First-principles data

Compound  Case  Functional  Remark  Result
H at the Σ7 (0001) twist boundary in hexagonal close-packed Ru  ground-state interstitial site, Γ = 1/1.33 atoms/nm²  DFT (r2SCAN)  this method missed its lab check  ΔE$_{seg}$ from a bulk Ru interstitial site (negative = attractive) -0.21 eV
H at the Ru(0001)/TiN(111) coincidence interface with Ti-terminated TiN  solute coverage 1 atom per 1.01 nm², 16:13 coincidence cell, 13.9° rotation, TiN strained 0.3% and 0.3%  DFT-PBEsol  not checked against measurements; an idealized interface, with no sites tried inside the TiN  energy change on moving the solute from an interstitial site in bulk Ru to the most stable segregation site -0.50 eV